Calculated properties

| formula | symmetry | case | theory | remark | result | measured |
|---|---|---|---|---|---|---|
| PbK4CS | R3m | - | PBE+D3 | - | calculated E$_{g}$ (direct) 1.022 eV | - |
| GeSi2N4 | Pm | - | RPBE | - | calculated E$_{g}$ (direct) 3.909 eV | - |
| hexagonal SbBN$_{2}$ | P$\bar{6}$m2 | - | rev-vdW-DF2 | - | DOS within ~0.2 eV of E$_{F}$ 0.467 states/eV per atom; Fermi-surface average of v$_{F}$ 4.621 10⁵ m/s | - |
| tetragonal Mg$_{4}$SeTe$_{3}$ | P$\bar{4}$m2 | - | PBE+D3 | - | formation enthalpy -0.91 eV/atom | - |
| NiAs-type CrAs | - | - | r2SCAN | - | total magnetic moment per atom 1.38 Bohr magnetons per atom | CrAs (zincblende, F-43m): saturation moment per atom = 1.5 μB (film, 300 K, epitaxial on GaAs(001), field in plane, SQUID magnetometry) |
| cubic BaSrIn$_{6}$ | Fm$\bar{3}$m | - | PBE | doubtful | DOS within ~0.2 eV of E$_{F}$ 0.578 states/eV per atom | - |
| tetragonal Co$_{2}$NiPt | I4/mmm | - | SevenNet-0 (machine-learned potential) | - | frequency of the lowest Γ-point optical mode (negative values denote imaginary frequencies) 121.6 cm⁻¹ | - |
| NbSSe | P-3m1 | - | rev-vdW-DF2 | - | formation enthalpy -1.05 eV/atom | - |
| AlRhCo2 | R-3m | on the lattice of IrRhCo2 | PBE | - | calculated energy band gap 0.00 eV | - |
| orthorhombic WVO$_{4}$ | Cmmm | uniaxial [100] strain of -1.2% | PBE | - | average volume per atom 10.8 Å³/atom | - |
| tetragonal CoPtAl$_{2}$ | P4/mmm | (001) biaxial strain, ε = +2% | r2SCAN | - | DOS within ~0.2 eV of E$_{F}$ 0.283 states/eV per atom; Fermi-surface average of v$_{F}$ 8.059 10⁵ m/s; spin polarization near the Fermi level 25.64 %; maximum atom-resolved spin moment 1.011 μB | - |
| rhombohedral RuIr | R$\bar{3}$m | under +3.6% shear between [0001] and [1$\bar{1}$00] | LAK | - | DOS within ~0.2 eV of E$_{F}$ 0.923 states/eV per atom; Fermi-surface average of v$_{F}$ 6.884 10⁵ m/s; E(ε) − E(0) 11.45 meV/atom; tangential stress 7.038 GPa | - |
| monoclinic LiFeP$_{2}$O$_{7}$ | P2$_{1}$ | uniaxial [001] strain of -1% | PBE | not the ground state | total magnetic moment per atom 0.45 Bohr magnetons per atom | - |
| trigonal Ba$_{3}$Si$_{6}$N$_{2}$O$_{12}$ | P$\bar{3}$ | uniaxial [1$\bar{1}$00] strain of -1% | r2SCAN | doubtful | m$_{h}$* (harmonic average over directions) 1.925 m_e | - |
| NiCl$_{2}$ | - | 2D form, in-plane strain: +2.4%, biaxial | r2SCAN | - | conduction band minimum below the vacuum level 5.07 eV | - |
| orthorhombic Ta$_{2}$NS | Amm2 | - | PBE | - | average volume per atom 14.2 Å³/atom | - |
| hexagonal TaW$_{2}$N$_{3}$ | P$\bar{6}$m2 | uniaxial [0001] strain of +2%, laterally clamped | PBEsol | - | mean NN distance 2.200 Å; minimum distance from N to its nearest neighbors 2.173 Å; largest N–ligand distance in the first coordination shell 2.253 Å | - |
| C14 Laves phase NbFe2 | P63/mmc | -3% biaxial strain in the (0001) plane | LDA | doubtful | total magnetic moment per atom 0.16 Bohr magnetons per atom | - |
| SnSi3 | R3m | +1.5% uniaxial strain along [11-20] | GFN1-xTB (tight binding) | - | E(ε) − E(0) 1.452 meV/atom; axial stress under uniaxial loading (tensile positive) 1.300 GPa | - |
| MoReSe$_{4}$ | - | 2D form, in-plane strain: +3%, biaxial | r2SCAN | - | calculated energy band gap 0.00 eV | - |
| AsI3 | R-3 | at 2 GPa | r2SCAN+D3(BJ) | - | lattice constant a 6.944 Å; cell parameter along the c axis 19.43 Å; mass per unit volume 5.595 g cm⁻³; mean NN distance 2.778 Å; minimum distance from As to its nearest neighbors 2.778 Å; change in cell volume -12.35 % | AsI3 (R-3) at ambient pressure: a = 7.193, c = 21.372 Å; AsI3 (hexagonal, R-3) at ambient pressure: density = 4.73 g/cm³ (298 K) |
| orthorhombic Sn$_{3}$ZnO$_{4}$ | Cmmm | - | PW91 | - | DOS within ~0.2 eV of E$_{F}$ 0.259 states/eV per atom | - |
| Te | P4/mmm | - | r2SCAN+D3(BJ) | - | DOS within ~0.4 eV of E$_{F}$ 0.555 states/eV per atom | - |
| trigonal In$_{4}$Ga$_{2}$P$_{3}$Sb$_{3}$ | P3m1 | - | PET-MAD-S 1.6 (machine-learned potential) | without LO-TO splitting | highest phonon wavenumber at q = 0 (without LO–TO splitting) 343 cm⁻¹ | - |
| hexagonal K$_{3}$As | P6$_{3}$/mmc | - | PBEsol0 | - | calculated energy band gap 1.36 eV | - |
| monoclinic PtNiRu$_{2}$ | C2/m | - | PBEsol | - | mass per unit volume 14.45 g cm⁻³; mean NN distance 2.589 Å; lattice constant a 8.797 Å; cell parameter along the b axis 2.665 Å; cell parameter along the c axis 4.543 Å; conventional-cell β 100.4 degrees | - |
| monoclinic CsKGe$_{2}$Br$_{6}$ | Pm | - | PBEsol | - | formation enthalpy -1.21 eV/atom | - |
| hexagonal AuCu$_{3}$Sn$_{4}$ | P$\bar{6}$m2 | - | PET-OMAD-S (machine-learned potential) | - | frequency of the lowest Γ-point optical mode (negative values denote imaginary frequencies) 32.21 cm⁻¹ | - |
| orthorhombic AlPb$_{2}$TaO$_{6}$ | Amm2 | - | HSE06 | - | calculated E$_{g}$ (direct) 2.712 eV | - |
| WPtS4 | P-6m2 | +2% biaxial strain in the (0001) plane | PBE+D3(BJ) | - | DOS within ~0.2 eV of E$_{F}$ 0.483 states/eV per atom; E(ε) − E(0) 8.081 meV/atom; direction-averaged in-plane stress σ$_{ip}$ (positive for tension) 3.696 GPa | - |
| trigonal Mg$_{2}$STe | P3m1 | (11$\bar{2}$0) biaxial strain, ε = -1.2% | PBE | - | lattice strain Δd/d$_{0}$ of the (11$\bar{2}$0) planes 1.223 % | - |
| MgLaTl | P-62m | +1.6% uniaxial strain along [11-20], other dimensions held | PBE | doubtful | DOS within ~0.2 eV of E$_{F}$ 0.281 states/eV per atom | - |